DFT (PBEsol) run on SnZnCu₂Se₂Te₂ in Fmm2, Mg substituting for Cu (MgCu), substitution level 1/8 finished: density of states within about 0.4 eV of the Fermi level = 0.209 states/eV per atom